{"formula": "Rb3KBr4", "sg": "Pm-3m", "xc": "DFT-HSE06", "computed band gap E_g [eV]": 5.54}
{"formula": "MgSO4", "sg": "I-4", "xc": "DFT-r2SCAN", "mean atoms-in-molecules (AIM) charge on Mg [e]": 1.79, "mean atoms-in-molecules (AIM) charge on S [e]": 4.16, "mean atoms-in-molecules (AIM) charge on O [e]": -1.49}
{"formula": "PdCs2Cl6", "sg": "Fm-3m", "xc": "r2SCAN+rVV10", "energy above the ground-state hull [meV per atom]": 0.0, "cohesive energy per atom [eV atom⁻¹]": 3.07, "density [g/cc]": 3.75}
{"formula": "Cs2UBr5Cl", "sg": "I4mm", "xc": "r2SCAN+U", "site-projected magnetic moment of U [Bohr magnetons]": 1.90}
{"formula": "NbTa2Zr", "sg": "P4/mmm", "xc": "DFT-r2SCAN", "computed band gap with SOC [eV]": 0.00}
{"formula": "CuF2", "sg": "Pbcn", "xc": "r2SCAN+U", "EFG V_zz (Cu) [×10²¹ V/m²]": -22.9, "electric field gradient asymmetry η at the copper nucleus": 0.01, "modulus of the copper nuclear quadrupole coupling e²Qq/h [MHz]": 122, "position of the highest-frequency peak in the copper NQR spectrum [MHz]": 60.9, "EFG V_zz (F) [×10²¹ V/m²]": 10.8, "electric field gradient asymmetry η at the fluorine nucleus": 0.84}
{"formula": "SnNTe", "sg": "P21/c", "xc": "r2SCAN+rVV10", "C44 [GPa]": 40.8, "C55 [GPa]": 4.7, "C66 [GPa]": 2.1, "C15 [GPa]": 1.1, "C25 [GPa]": -6.2, "C35 [GPa]": -10.0}
{"formula": "CrTeSe4", "sg": "C2/m", "xc": "r2SCAN+rVV10", "mean atoms-in-molecules (AIM) charge on Cr [e]": 1.25, "mean atoms-in-molecules (AIM) charge on Te [e]": 0.92, "mean atoms-in-molecules (AIM) charge on Se [e]": -0.54}